r2SCAN+rVV10 predicts that triclinic C₁₆H₄N₂S₂F₆ (space group P1̄, no. 2) has a mean electron effective mass of 17.00 m_e. r²SCAN gives orthorhombic GaAlN₂ (space group Pmc2₁, no. 26) a mean electron effective mass of 0.26 m_e. r2SCAN+rVV10 gives orthorhombic Zr₂IBr₅ (space group Amm2, no. 38) a mean electron effective mass of 1.60 m_e. r2SCAN+rVV10 gives triclinic ZrSeSI₂ (space group P1̄, no. 2) a mean electron effective mass of 3.90 m_e. r²SCAN gives SrC2O4·H2O (space group P-1) a mean electron effective mass of 4.30 m_e. r2SCAN+rVV10 gives C3H6N8O3 (space group P21/c) a mean electron effective mass of 3.50 m_e. r2SCAN+rVV10 predicts that orthorhombic Ca₃As₄ (space group Fdd2, no. 43) has a mean electron effective mass of 0.36 m_e. r2SCAN+rVV10 gives Ag2CdSiTe3S (space group Cm) a mean electron effective mass of 0.15 m_e.